Simulation summary

| Compound | Symmetry | Case | Functional | Remark | Result | observed |
|---|---|---|---|---|---|---|
| LaAuGaAl2 | - | thin (100)-oriented layer, about 9 Å thick ({100} on the underlying tetragonal axes), with Sn for the outermost Al | GGA-PBEsol | - | average nearest-neighbour interatomic distance 2.699 Å; height difference Δz between the highest and lowest atoms 7.398 Å; nearest-neighbour distance from a substitution site to the rest of the slab 2.689 Å | - |
| cubic TaFe (110) surface | Pm-3m | 6.4 Å film | GGA-PBEsol | - | E_surf 2.60 J/m² | - |
| Al2BAs3 | - | (010) film, about 11 Å thick (on the ordered crystal's own axes), with Sb for the outermost As | HSE | doubtful: this k-mesh is coarse for a metal | work function 3.90 eV | - |
| RhPt3Al4 | R3 | neutral Rh-on-Pt antisite, 32-atom cell | MS-B86bl | - | DOS near EF (about ±0.4 eV) 0.433 states/eV per atom | - |
| Fr2Na3Br5 | C2/m | neutral H interstitial, 30-atom cell | HISS | - | calculated max. energy gap near EF 4.134 eV; calculated energy separation between the highest filled and lowest empty states 4.134 eV; total spin moment ms of the cell 1 μB; largest atomic spin magnetic moment 0.778 μB | - |
| Sr3Ta2O7 | I4/mmm | Nb substituting for Ta, 1 in 4 | vdW-DF | - | DOS near EF (about ±0.4 eV) 0.229 states/eV per atom | - |
| hexagonal GaN | - | gold dopant on a gallium site, 25% Au | HSE | - | calculated max. energy gap near EF 0.353 eV; calculated energy separation between the highest filled and lowest empty states 0.000 eV; total spin moment ms of the cell 0.080 μB; largest atomic spin magnetic moment 0.039 μB | undoped GaN (wurtzite, P63mc): band gap = 3.44 eV (300 K) |
| La2Pd4GaAl3 | C222 | Hf substituting for La, 1 in 6 | MACE-MPA-0 (machine-learned potential) | doubtful | ΔE_sub 1.57 eV | - |
| monoclinic Ta4WC2N3 | Cm | - | r²SCAN | - | lattice parameter a 12.56 Å; unit-cell edge length b 2.957 Å; c 5.867 Å | - |
| hexagonal YNi3Ga2 | P6/mmm | scandium dopant on an yttrium site (6-fold site), 1 in 6 | MGGAC | - | DOS near EF (about ±0.4 eV) 0.525 states/eV per atom | - |
| NbInS2 | P-6m2 | (11-20) surface, 9.8 Å film | HSE12s | doubtful | DOS near EF (about ±0.2 eV) 0.299 states/eV per atom | - |
| tetragonal Sr2Cu3InGe4 | P-4m2 | gallium dopant on an indium site, 1 in 4 | r²SCAN+SOC | doubtful: it includes the strain energy of another functional's geometry | ΔE_sub -0.15 eV | - |
| orthorhombic Ba2SiO4 | Pnma | scandium dopant on a barium site (20-fold site), 1 in 8 | HSE | - | calculated max. energy gap near EF 3.619 eV; calculated energy separation between the highest filled and lowest empty states 1.987 eV; total spin moment ms of the cell 1 μB; largest atomic spin magnetic moment 0.558 μB | - |
| HgCN2 | P21/c | Au substituting for Hg, 1 in 8 | HSE | doubtful: a hybrid seldom loses a moment, so this one has probably kept a false state from its start | calculated max. energy gap near EF 2.936 eV; calculated energy separation between the highest filled and lowest empty states 0.000 eV; total spin moment ms of the cell 0.000 μB; largest atomic spin magnetic moment 0.061 μB | - |
| Bi3AsSe3 | P21/m | (010) surface, 8.4 Å film | r²SCAN+D4 | doubtful: it includes the strain energy of another functional's geometry | E_surf 0.38 J/m² | - |
| hexagonal MnBr2 | P63mc | 2D sheet, 3 layers | LDA | - | largest atomic spin magnetic moment 4.276 μB; MAE (positive for easy axis) 0.017 meV/atom; magnetocrystalline anisotropy constant times film thickness, K·t (positive for an easy axis) 0.198 mJ/m²; element-resolved orbital moment for the most magnetic element 0.017 μB | - |